Relaxed structures from a DFT study of a Si dangling bond (backed by three O) near the interface of SiO2 on Si0.75Ge0.25(001) strained to Si

They can include metastable forms and reference structures, such as a clean host or a free molecule. Learned potentials proposed many of the starting structures, and made any amorphous part.

A reaction's end (Ge20H8NO69Si113, net moment 1 μB), relaxed in r2SCAN:
211
Lattice="10.8886 0 0 0 10.8886 0 0.5327 0.1803 30.2467" pbc="T T T"
O 2.821 8.223 0.097
O 8.335 2.729 0.216
Si 4.415 4.118 0.637
Si 1.677 7.125 0.591
Si 3.941 9.331 0.63
Si 1.315 1.327 0.725
Si 7.263 1.596 0.772
Si 7.469 7.397 0.763
Si 9.155 9.108 0.752
Si 9.434 3.795 0.853
Si 2.822 5.425 1.824
Si 5.586 8.222 1.926
Si 2.842 0.054 1.963
Si 8.326 5.538 1.969
Si 0.104 8.213 1.958
Si 5.692 2.787 2.055
Si 8.3 10.859 2.077
Si 0.044 2.622 2.172
Si 4.207 6.796 3.239
Si 4.222 1.421 3.317
Si 1.514 4.08 3.298
Si 1.482 9.564 3.33
Si 7.009 4.169 3.396
Si 9.706 6.823 3.368
Si 6.863 9.561 3.393
Si 9.608 1.291 3.511
Si 2.877 8.182 4.63
Si 2.882 2.775 4.688
Ge 0.143 5.415 4.74
Ge 5.53 5.462 4.729
Si 8.304 8.201 4.684
Ge 5.513 0.028 4.771
Si 8.311 2.77 4.764
Ge 0.125 10.829 4.822
Ge 1.526 1.408 6.13
Si 4.191 4.089 6.141
Ge 1.542 6.843 6.11
Ge 6.953 6.857 6.127
Si 4.157 9.505 6.121
Ge 6.934 1.421 6.161
Si 9.665 4.065 6.164
Si 9.61 9.484 6.171
Si 11.014 2.731 7.535
Si 5.544 2.765 7.527
Si 8.304 5.434 7.496
Si 2.869 5.45 7.519
Si 5.542 8.202 7.505
Si 11.001 8.158 7.504
Si 2.846 10.876 7.505
Si 8.294 10.89 7.522
Si 4.183 1.387 8.846
Si 9.636 1.377 8.89
Si 1.514 4.073 8.869
Si 6.951 4.088 8.873
Si 4.203 6.838 8.884
Si 9.648 6.799 8.856
Si 1.478 9.517 8.858
Si 6.918 9.539 8.87
Si 2.878 2.741 10.245
Ge 10.998 5.405 10.243
Si 2.847 8.205 10.246
Si 8.292 8.166 10.194
Ge 5.521 10.912 10.244
Si 8.298 2.75 10.264
Ge 5.568 5.439 10.262
Ge 10.989 10.859 10.267
Ge 1.511 6.796 11.646
Si 9.591 9.474 11.622
Ge 1.528 1.372 11.654
Ge 6.891 1.419 11.678
Si 4.215 4.068 11.669
Si 9.652 4.065 11.679
Ge 6.972 6.834 11.671
Si 4.159 9.57 11.658
Si 11.032 2.72 13.021
Si 2.906 5.432 13.04
Si 10.931 8.107 12.981
Si 5.549 8.237 12.97
Si 8.222 10.824 12.962
Si 5.529 2.782 13.135
Si 8.33 5.431 13.069
Si 2.853 10.904 13.109
Si 9.604 1.289 14.229
Si 4.26 6.888 14.345
Si 1.413 9.433 14.291
Si 1.55 4.058 14.379
Si 6.872 9.53 14.401
Si 4.177 1.42 14.535
Si 6.971 4.133 14.474
Si 9.641 6.802 14.469
Si 10.89 10.749 15.566
Si 8.365 2.65 15.676
Si 2.798 8.16 15.677
Ge 11.085 5.414 15.787
Ge 5.759 5.735 15.814
Si 8.265 8.221 15.775
Si 3.021 2.977 15.915
Ge 5.572 10.917 15.883
O 1.065 0.869 16.308
Si 10.067 3.623 16.95
Si 7.293 1.16 17.128
Si 4.201 4.603 17.059
Si 1.811 6.572 17.093
Si 3.948 9.613 17.076
Si 9.407 9.755 17.069
Si 0.804 2.021 17.414
O 2.312 2.632 17.423
Ge 6.925 7.184 17.465
O 3.023 5.607 17.637
O 8.363 10.905 17.642
H 3.025 10.531 17.802
O 5.005 3.979 18.34
H 9.65 3.981 18.319
O 6.798 2.006 18.442
O 1.103 7.212 18.421
O 9.987 8.973 18.404
Si 5.334 8.566 18.587
O 11.205 1.264 18.767
Si 6.317 3.412 19.078
O 7.543 4.48 19.131
Si 10.624 7.67 19.132
O 9.584 6.417 19.169
Si 7.996 6.039 19.333
O 5.927 9.857 19.453
O 4.761 7.541 19.76
Si 10.907 1.252 20.338
O 5.858 3.127 20.595
O 11.03 8.125 20.642
O 9.316 1.188 20.704
O 7.729 6.35 20.931
Si 5.622 10.424 20.937
O 0.683 10.78 20.941
O 4.635 0.811 21.017
O 0.657 2.589 20.961
O 3.262 3.003 21.212
Si 4.72 2.372 21.439
Si 4.562 7.689 21.357
Si 10.909 9.44 21.562
O 7.016 10.907 21.581
O 1.566 4.96 21.676
O 3.035 7.276 21.719
Si 8.578 0.259 21.816
Si 1.794 3.342 21.804
O 4.9 9.226 21.778
O 9.333 9.713 21.838
O 5.527 6.718 22.216
Si 7.027 6.143 22.372
Si 2.326 6.087 22.547
O 6.992 4.588 22.854
O 5.2 2.56 22.986
O 0.768 9.186 22.976
O 8.743 0.96 23.26
O 1.633 2.797 23.327
O 3.475 5.277 23.349
O 7.76 6.992 23.553
O 1.335 6.715 23.663
Si 6.21 3.532 23.807
H 1.987 3.333 24.046
Si 0.658 8.091 24.144
O 10.036 7.812 24.555
Si 8.103 1.234 24.705
O 7.213 2.585 24.651
O 5.348 4.387 24.886
Si 3.937 5.155 24.879
Si 8.585 7.237 24.918
H 2.489 0.354 25.199
O 7.185 10.838 25.151
O 1.429 8.708 25.43
O 4.067 6.626 25.54
O 2.751 4.269 25.558
H 3.92 10.526 25.621
O 9.348 1.463 25.714
O 8.735 5.834 25.719
O 7.91 8.365 25.879
O 5.404 8.926 25.968
N 3.007 10.828 25.977
Si 6.902 9.595 26.163
O 0.801 2.677 26.375
H 3.176 0.699 26.652
Si 4.579 7.68 26.652
Si 2.102 9.375 26.704
Si 10.17 2.26 26.85
Si 2.052 3.593 26.852
O 9.391 3.642 27.167
Si 9.002 5.22 27.2
O 3.263 8.431 27.28
O 3.167 2.598 27.496
O 5.316 4.176 27.619
O 5.443 6.858 27.736
O 1.097 10.049 27.721
O 6.959 10.206 27.658
O 5.368 1.436 27.913
O 1.654 4.765 27.86
O 10.236 6.055 27.862
O 7.633 5.381 28.032
O 10.341 1.217 28.077
Si 4.612 2.839 28.231
Si 6.055 5.459 28.329
Si 6.17 0.256 28.733
Si 0.591 5.561 28.801
Si 11.018 10.825 28.817
O 9.953 9.77 29.399
O 1.405 6.78 29.471
O 5.098 10.216 29.505
H 7.714 7.335 29.573
O 7.214 1.005 29.683
O 4.449 3.13 29.801
O 10.884 4.509 29.845
O 5.777 5.373 29.915
O 1.033 0.406 30.042
H 2.363 2.478 29.998

A reaction's end (Ge20H8NO69Si113, net moment 1 μB), relaxed in r2SCAN:
211
Lattice="10.8886 0 0 0 10.8886 0 0.5327 0.1803 30.2467" pbc="T T T"
O 2.812 8.207 0.127
O 8.323 2.725 0.221
Si 4.404 4.145 0.626
Si 1.65 7.117 0.574
Si 3.932 9.33 0.606
Si 1.291 1.291 0.686
Si 7.246 1.581 0.737
Si 7.46 7.396 0.735
Si 9.152 9.126 0.72
Si 9.443 3.791 0.809
Si 2.805 5.432 1.829
Si 8.326 5.539 1.944
Si 0.097 8.221 1.949
Si 5.582 8.214 1.916
Si 2.829 0.051 1.952
Si 5.687 2.791 2.034
Si 8.29 10.866 2.071
Si 0.042 2.611 2.151
Si 4.204 6.789 3.238
Si 4.219 1.418 3.303
Si 1.498 4.076 3.294
Si 1.474 9.567 3.327
Si 7.007 4.165 3.379
Si 9.703 6.819 3.355
Si 6.853 9.562 3.383
Si 9.61 1.289 3.5
Si 2.873 8.184 4.636
Si 2.876 2.771 4.689
Ge 0.141 5.419 4.739
Ge 5.535 5.458 4.722
Si 8.297 8.198 4.689
Ge 5.511 0.034 4.767
Si 8.313 2.768 4.763
Ge 0.124 10.833 4.822
Ge 1.521 1.405 6.132
Si 4.192 4.088 6.136
Ge 1.539 6.842 6.109
Ge 6.946 6.85 6.126
Si 4.158 9.512 6.121
Ge 6.932 1.419 6.157
Si 9.665 4.069 6.163
Si 9.611 9.486 6.172
Si 11.018 2.734 7.541
Si 5.549 2.765 7.531
Si 8.304 5.438 7.504
Si 2.871 5.455 7.522
Si 5.545 8.203 7.51
Si 11.006 8.16 7.512
Si 2.846 10.882 7.514
Si 8.294 10.894 7.528
Si 4.187 1.388 8.855
Si 9.64 1.376 8.901
Si 1.516 4.077 8.878
Si 6.95 4.09 8.883
Si 4.206 6.838 8.893
Si 9.653 6.798 8.865
Si 1.479 9.52 8.871
Si 6.918 9.542 8.878
Si 8.296 8.168 10.204
Si 2.884 2.745 10.255
Si 8.301 2.752 10.278
Ge 5.573 5.445 10.276
Ge 11.004 5.409 10.257
Si 2.85 8.205 10.261
Ge 5.525 10.915 10.255
Ge 10.996 10.864 10.281
Si 9.597 9.476 11.632
Ge 1.536 1.376 11.665
Ge 6.892 1.42 11.69
Si 4.22 4.074 11.68
Si 9.658 4.067 11.692
Ge 1.513 6.796 11.662
Ge 6.978 6.836 11.683
Si 4.167 9.571 11.67
Si 11.042 2.721 13.037
Si 10.935 8.105 12.999
Si 5.558 8.239 12.986
Si 8.226 10.826 12.974
Si 5.537 2.787 13.148
Si 2.91 5.435 13.058
Si 8.336 5.435 13.085
Si 2.859 10.908 13.122
Si 9.611 1.288 14.239
Si 1.419 9.434 14.304
Si 1.555 4.059 14.402
Si 4.268 6.889 14.362
Si 6.884 9.529 14.418
Si 4.184 1.425 14.548
Si 6.979 4.136 14.492
Si 9.646 6.8 14.494
Si 10.896 10.749 15.581
Si 8.381 2.652 15.687
Si 2.804 8.162 15.69
Ge 11.089 5.409 15.815
Ge 5.768 5.738 15.831
Si 8.27 8.218 15.803
Si 3.024 2.973 15.94
Ge 5.584 10.924 15.887
O 1.069 0.888 16.296
Si 10.077 3.611 16.983
Si 7.304 1.165 17.135
Si 4.206 4.604 17.076
Si 1.812 6.579 17.117
Si 3.957 9.626 17.073
Si 9.419 9.754 17.096
Si 0.812 1.998 17.45
O 2.318 2.621 17.442
Ge 6.929 7.179 17.494
O 3.026 5.609 17.642
O 8.37 10.908 17.643
H 3.028 10.551 17.78
O 5.018 3.989 18.347
H 9.633 3.983 18.338
O 6.808 2.022 18.432
O 1.104 7.221 18.436
O 9.995 8.975 18.425
Si 5.322 8.567 18.591
O 0.336 1.191 18.772
Si 6.32 3.412 19.101
O 7.543 4.485 19.162
O 9.588 6.423 19.183
Si 10.633 7.677 19.173
Si 8.006 6.04 19.379
O 5.935 9.838 19.456
O 4.691 7.543 19.719
Si 10.922 1.203 20.357
O 5.845 3.093 20.595
O 9.327 1.131 20.696
O 11.041 8.125 20.673
O 0.654 2.57 20.922
O 4.655 0.77 21.028
O 7.747 6.361 20.967
Si 5.638 10.382 20.958
O 0.71 10.754 20.992
O 3.253 2.946 21.205
Si 4.516 7.652 21.33
Si 4.714 2.333 21.451
O 1.577 4.933 21.615
Si 10.945 9.417 21.643
O 7.04 10.848 21.588
O 2.994 7.258 21.704
Si 8.596 0.23 21.842
Si 1.786 3.319 21.786
O 4.914 9.169 21.769
O 9.366 9.697 21.902
O 5.469 6.619 22.115
Si 6.974 6.111 22.378
Si 2.303 6.051 22.533
O 6.988 4.547 22.823
O 5.201 2.539 22.985
O 0.801 9.134 23.044
O 8.743 0.986 23.256
O 1.577 2.795 23.302
O 3.458 5.239 23.326
O 1.298 6.641 23.642
O 7.567 6.976 23.612
Si 6.204 3.515 23.808
H 2.009 3.258 24.03
Si 0.6 7.994 24.179
O 9.928 7.698 24.335
Si 8.094 1.23 24.707
O 7.215 2.587 24.656
O 5.354 4.401 24.865
Si 3.921 5.134 24.861
Si 8.516 7.223 24.9
H 3.574 10.495 25.131
O 7.185 10.824 25.117
H 2.214 0.526 25.319
H 4.555 1.657 25.431
O 2.763 4.211 25.535
O 4.034 6.6 25.517
O 1.187 8.439 25.599
O 9.321 1.459 25.735
O 8.686 5.832 25.728
N 2.793 10.699 25.736
O 7.955 8.393 25.883
O 5.433 8.854 25.899
Si 6.876 9.582 26.124
O 0.747 2.718 26.368
Si 4.52 7.698 26.607
Si 2.06 9.418 26.564
Si 2.017 3.606 26.836
Si 10.142 2.271 26.86
O 9.338 3.644 27.196
Si 8.935 5.22 27.207
O 3.224 8.459 27.203
O 3.072 2.671 27.615
O 5.241 4.2 27.635
O 6.902 10.217 27.62
O 5.367 6.88 27.733
O 1.054 10.023 27.682
O 1.587 4.849 27.761
O 10.135 6.069 27.921
O 5.359 1.493 27.968
O 7.563 5.388 28.037
O 10.331 1.238 28.1
Si 4.544 2.858 28.247
Si 5.982 5.49 28.309
Si 6.137 0.266 28.698
Si 0.549 5.576 28.76
Si 11.027 10.805 28.756
O 9.933 9.78 29.39
O 1.357 6.774 29.488
H 7.71 7.34 29.547
O 5.094 10.221 29.515
O 7.217 0.954 29.679
O 4.427 3.148 29.838
O 10.913 4.483 29.821
O 5.734 5.416 29.916
O 1.006 0.364 30.041
H 2.357 2.45 29.986

A reaction's end (Ge20H8NO69Si113, net moment 1 μB), relaxed in HSE06:
211
Lattice="10.8886 0 0 0 10.8886 0 0.5327 0.1803 30.2467" pbc="T T T"
O 2.828 8.212 0.138
O 8.334 2.727 0.258
Si 1.685 7.117 0.628
Si 4.421 4.126 0.661
Si 3.944 9.321 0.668
Si 1.319 1.313 0.754
Si 7.264 1.592 0.804
Si 7.48 7.394 0.808
Si 9.166 9.108 0.785
Si 9.434 3.789 0.89
Si 2.833 5.425 1.86
Si 2.835 0.037 1.997
Si 8.329 5.532 2.007
Si 0.108 8.205 1.989
Si 5.592 8.215 1.961
Si 5.689 2.782 2.078
Si 8.302 10.855 2.107
Si 0.049 2.61 2.198
Si 4.218 1.416 3.337
Si 1.521 4.07 3.319
Si 4.212 6.793 3.271
Si 7.007 4.16 3.421
Si 9.709 6.819 3.396
Si 1.483 9.551 3.363
Si 6.868 9.555 3.419
Si 9.61 1.286 3.537
Si 2.884 2.768 4.709
Si 2.881 8.174 4.656
Si 8.307 8.197 4.704
Si 8.312 2.765 4.783
Ge 0.147 5.405 4.759
Ge 5.531 5.454 4.754
Ge 0.124 10.821 4.846
Ge 5.511 10.912 4.789
Ge 1.526 1.403 6.15
Ge 1.544 6.835 6.13
Ge 6.955 6.852 6.147
Si 4.157 9.499 6.141
Ge 6.934 1.416 6.178
Si 4.189 4.081 6.161
Si 9.665 4.058 6.181
Si 9.607 9.476 6.192
Si 11.011 2.726 7.55
Si 5.543 2.76 7.542
Si 2.87 5.442 7.537
Si 8.306 5.426 7.51
Si 5.541 8.197 7.52
Si 11 8.15 7.518
Si 2.847 10.869 7.521
Si 8.292 10.883 7.536
Si 4.181 1.382 8.857
Si 9.633 1.371 8.901
Si 1.513 4.066 8.881
Si 6.952 4.08 8.882
Si 4.2 6.834 8.895
Si 9.646 6.793 8.866
Si 1.477 9.509 8.867
Si 6.917 9.533 8.882
Si 8.291 8.159 10.2
Si 2.877 2.735 10.252
Si 8.295 2.744 10.273
Ge 5.567 5.433 10.268
Ge 10.997 5.401 10.252
Si 2.844 8.199 10.255
Ge 5.52 10.907 10.253
Ge 10.987 10.852 10.272
Si 9.589 9.467 11.626
Ge 1.527 1.365 11.657
Ge 6.888 1.414 11.69
Si 4.212 4.062 11.672
Si 9.648 4.06 11.683
Ge 1.508 6.792 11.658
Ge 6.969 6.829 11.676
Si 4.154 9.565 11.663
Si 11.029 2.714 13.018
Si 2.907 5.425 13.043
Si 10.927 8.106 12.989
Si 5.542 8.232 12.97
Si 8.222 10.813 12.967
Si 5.522 2.777 13.14
Si 8.325 5.424 13.07
Si 2.85 10.897 13.113
Si 9.607 1.283 14.226
Si 4.255 6.883 14.345
Si 1.411 9.432 14.299
Si 1.546 4.05 14.372
Si 6.864 9.521 14.399
Si 4.169 1.414 14.536
Si 6.965 4.128 14.471
Si 9.631 6.798 14.466
Si 10.882 10.744 15.569
Si 8.361 2.641 15.66
Si 2.796 8.152 15.679
Ge 11.082 5.409 15.77
Ge 5.755 5.732 15.813
Si 8.245 8.205 15.773
Si 3.006 2.97 15.912
Ge 5.567 10.91 15.878
O 1.04 0.844 16.351
Si 10.056 3.621 16.929
Si 7.291 1.157 17.115
Si 4.191 4.594 17.051
Si 1.804 6.561 17.086
Si 3.948 9.605 17.076
Si 9.389 9.742 17.052
Si 0.789 2.024 17.424
O 2.296 2.63 17.412
Ge 6.914 7.172 17.476
O 3.014 5.597 17.626
O 8.357 10.899 17.623
H 3.024 10.524 17.794
O 5.004 3.974 18.325
H 9.622 3.997 18.287
O 6.798 2.013 18.421
O 1.086 7.198 18.407
O 9.976 8.955 18.377
Si 5.324 8.561 18.598
O 11.193 1.315 18.799
Si 6.308 3.405 19.071
O 7.532 4.474 19.144
Si 10.615 7.665 19.121
O 9.574 6.415 19.181
Si 7.992 6.028 19.35
O 5.913 9.85 19.464
O 4.75 7.542 19.771
Si 10.896 1.268 20.367
O 5.835 3.109 20.58
O 11.029 8.141 20.619
O 9.307 1.196 20.734
O 7.734 6.332 20.948
Si 5.616 10.414 20.947
O 0.673 10.787 20.943
O 4.628 0.798 21.029
O 0.64 2.591 21.016
O 3.248 2.985 21.228
Si 4.71 2.359 21.44
Si 4.562 7.685 21.368
Si 10.902 9.444 21.551
O 7.012 10.896 21.584
O 1.571 4.952 21.713
O 3.041 7.263 21.734
Si 8.57 0.249 21.828
Si 1.794 3.335 21.84
O 4.896 9.22 21.79
O 9.327 9.708 21.826
O 5.538 6.724 22.221
Si 7.031 6.138 22.388
Si 2.329 6.087 22.571
O 6.976 4.585 22.87
O 5.199 2.552 22.98
O 0.754 9.182 22.966
O 8.733 0.924 23.282
O 1.652 2.791 23.362
O 3.474 5.285 23.381
O 7.765 6.974 23.576
O 1.335 6.727 23.674
Si 6.199 3.519 23.811
H 1.989 3.335 24.079
Si 0.651 8.101 24.144
O 7.207 2.571 24.644
O 10.034 7.819 24.563
Si 8.1 1.228 24.722
O 5.33 4.353 24.9
Si 3.936 5.146 24.905
Si 8.589 7.239 24.936
H 2.505 0.342 25.203
O 7.185 10.842 25.193
O 1.422 8.732 25.423
O 2.741 4.279 25.588
O 4.091 6.612 25.564
H 3.925 10.512 25.649
O 9.348 1.482 25.717
O 8.755 5.848 25.75
O 7.91 8.371 25.889
O 5.408 8.92 26.001
N 3.011 10.823 25.99
Si 6.902 9.594 26.194
O 0.801 2.68 26.408
H 3.175 0.695 26.663
Si 4.581 7.673 26.675
Si 2.095 9.374 26.707
Si 10.168 2.262 26.865
Si 2.051 3.596 26.882
O 9.391 3.643 27.187
Si 9.008 5.222 27.226
O 3.251 8.42 27.275
O 3.175 2.608 27.516
O 5.334 4.169 27.648
O 1.092 10.038 27.73
O 6.947 10.203 27.689
O 5.433 6.852 27.766
O 1.65 4.757 27.896
O 10.24 6.045 27.902
O 5.362 1.435 27.964
O 7.635 5.391 28.047
O 10.333 1.199 28.075
Si 4.614 2.844 28.26
Si 6.06 5.458 28.353
Si 6.169 0.253 28.772
Si 0.593 5.552 28.841
Si 11.021 10.821 28.828
O 9.969 9.77 29.434
O 1.413 6.761 29.514
H 7.728 7.322 29.62
O 5.107 10.215 29.553
O 7.217 1 29.716
O 4.437 3.154 29.823
O 10.882 4.507 29.885
O 5.788 5.371 29.938
O 1.045 0.424 30.034
H 2.404 2.469 30.056

A reaction's end (Ge20H8NO69Si113, net moment 1 μB), relaxed in HSE06:
211
Lattice="10.8886 0 0 0 10.8886 0 0.5327 0.1803 30.2467" pbc="T T T"
O 2.825 8.195 0.181
O 8.328 2.715 0.274
Si 4.408 4.136 0.644
Si 1.665 7.105 0.617
Si 1.286 1.268 0.717
Si 3.943 9.318 0.651
Si 7.251 1.57 0.773
Si 7.465 7.382 0.787
Si 9.153 9.111 0.763
Si 9.445 3.781 0.855
Si 2.824 5.427 1.864
Si 2.824 0.032 1.986
Si 8.327 5.525 1.988
Si 0.101 8.205 1.981
Si 5.589 8.205 1.959
Si 5.679 2.773 2.054
Si 8.293 10.855 2.103
Si 0.057 2.605 2.181
Si 4.214 1.406 3.327
Si 1.51 4.071 3.321
Si 4.211 6.782 3.273
Si 6.999 4.15 3.402
Si 9.706 6.809 3.386
Si 1.473 9.551 3.358
Si 6.859 9.554 3.416
Si 9.617 1.282 3.523
Si 2.881 2.762 4.713
Ge 5.537 5.447 4.75
Si 2.876 8.174 4.662
Si 8.302 8.19 4.713
Si 8.314 2.758 4.779
Ge 0.147 5.409 4.762
Ge 0.125 10.822 4.846
Ge 5.51 10.915 4.79
Ge 1.541 6.833 6.133
Ge 6.949 6.842 6.147
Si 4.158 9.503 6.143
Ge 1.522 1.398 6.152
Ge 6.934 1.412 6.176
Si 4.193 4.079 6.159
Si 9.665 4.06 6.178
Si 9.611 9.478 6.194
Si 5.55 2.759 7.548
Si 2.873 5.446 7.542
Si 8.308 5.429 7.518
Si 5.545 8.197 7.526
Si 11.006 8.154 7.529
Si 2.847 10.874 7.53
Si 8.294 10.887 7.545
Si 11.015 2.727 7.556
Si 4.187 1.383 8.866
Si 9.638 1.372 8.912
Si 1.516 4.069 8.889
Si 6.953 4.084 8.894
Si 4.206 6.833 8.906
Si 9.653 6.792 8.876
Si 1.48 9.514 8.881
Si 6.918 9.536 8.89
Si 8.297 8.162 10.21
Si 2.884 2.739 10.261
Si 8.3 2.746 10.285
Ge 5.575 5.439 10.282
Ge 11.005 5.405 10.265
Si 2.85 8.201 10.268
Ge 5.526 10.911 10.263
Ge 10.995 10.859 10.287
Si 9.596 9.471 11.635
Ge 1.535 1.37 11.669
Ge 6.891 1.416 11.699
Si 4.219 4.067 11.682
Si 9.654 4.064 11.693
Ge 1.514 6.793 11.669
Ge 6.977 6.833 11.688
Si 4.162 9.569 11.673
Si 11.037 2.718 13.032
Si 10.934 8.107 12.999
Si 5.551 8.237 12.983
Si 8.226 10.818 12.976
Si 2.914 5.429 13.057
Si 8.334 5.43 13.083
Si 2.858 10.903 13.125
Si 5.532 2.783 13.152
Si 9.61 1.287 14.233
Si 1.419 9.433 14.307
Si 1.552 4.053 14.388
Si 4.266 6.887 14.357
Si 6.874 9.525 14.413
Si 4.178 1.419 14.548
Si 6.973 4.134 14.485
Si 9.64 6.801 14.483
Si 10.891 10.751 15.572
Si 8.372 2.648 15.674
Si 2.805 8.157 15.687
Ge 11.089 5.41 15.789
Ge 5.768 5.741 15.825
Si 8.257 8.211 15.788
Si 3.011 2.97 15.929
Ge 5.576 10.915 15.888
O 1.057 0.874 16.311
Si 10.071 3.618 16.95
Si 7.298 1.165 17.128
Si 4.2 4.6 17.058
Si 1.81 6.571 17.101
Si 3.959 9.608 17.082
Si 9.405 9.751 17.067
Si 0.799 2.008 17.436
O 2.305 2.624 17.424
Ge 6.933 7.172 17.493
O 3.022 5.603 17.625
O 8.366 10.907 17.62
H 3.028 10.532 17.784
O 5.022 3.98 18.317
H 9.628 4.001 18.302
O 6.806 2.023 18.425
O 1.092 7.211 18.412
O 9.987 8.959 18.379
Si 5.338 8.564 18.603
O 11.193 1.241 18.77
Si 6.317 3.414 19.086
O 7.545 4.479 19.139
Si 10.628 7.68 19.147
O 9.586 6.427 19.19
Si 8.01 6.028 19.381
O 5.944 9.853 19.44
O 4.758 7.545 19.758
Si 10.918 1.261 20.356
O 5.83 3.13 20.583
O 11.046 8.166 20.629
O 9.333 1.204 20.731
O 0.668 2.628 20.895
Si 5.647 10.422 20.93
O 4.658 0.804 20.971
O 7.751 6.319 20.97
O 0.696 10.799 20.968
O 3.251 2.97 21.243
Si 4.713 2.352 21.442
Si 4.572 7.69 21.364
O 1.61 4.989 21.609
Si 10.929 9.454 21.595
O 7.041 10.908 21.554
O 3.052 7.288 21.724
Si 8.594 0.264 21.836
Si 1.78 3.371 21.786
O 4.934 9.223 21.764
O 9.349 9.724 21.837
O 5.538 6.708 22.194
Si 7.023 6.121 22.41
Si 2.333 6.094 22.54
O 6.968 4.565 22.87
H 2.85 0.243 23.039
O 5.219 2.519 22.971
O 0.767 9.168 22.997
O 8.732 0.952 23.281
O 1.501 2.869 23.291
O 3.47 5.271 23.346
O 1.323 6.703 23.631
O 7.722 6.96 23.605
Si 6.194 3.497 23.82
H 1.935 3.285 24.039
Si 0.66 8.07 24.175
O 10.02 7.758 24.499
Si 8.09 1.213 24.729
O 7.2 2.562 24.662
O 5.309 4.329 24.888
Si 3.915 5.131 24.88
Si 8.586 7.228 24.946
H 3.283 10.809 25.091
O 7.187 10.814 25.165
O 2.724 4.248 25.547
O 1.382 8.599 25.494
O 4.078 6.577 25.555
O 9.32 1.464 25.743
O 8.733 5.829 25.764
O 7.955 8.38 25.903
O 5.444 8.831 25.961
N 2.794 10.835 25.97
Si 6.88 9.566 26.162
O 0.749 2.737 26.41
H 3.068 0.734 26.533
Si 2.129 9.451 26.648
Si 4.535 7.672 26.658
Si 10.155 2.246 26.875
Si 2.028 3.607 26.853
O 9.343 3.614 27.231
Si 8.973 5.197 27.235
O 3.228 8.393 27.269
O 3.131 2.653 27.557
O 5.313 4.169 27.665
O 6.909 10.203 27.659
O 5.39 6.847 27.773
O 1.098 9.919 27.81
O 1.645 4.803 27.852
O 10.192 6.028 27.934
O 5.351 1.466 28.006
O 10.363 1.176 28.079
O 7.608 5.392 28.069
Si 4.572 2.855 28.265
Si 6.027 5.471 28.342
Si 6.149 0.25 28.738
Si 0.582 5.546 28.81
Si 11.028 10.76 28.796
O 9.915 9.76 29.432
O 1.376 6.745 29.541
H 7.72 7.324 29.601
O 5.112 10.213 29.567
O 7.22 0.958 29.709
O 4.393 3.168 29.841
O 10.913 4.476 29.871
O 5.772 5.385 29.946
H 2.375 2.39 29.993
O 0.961 0.357 30.096
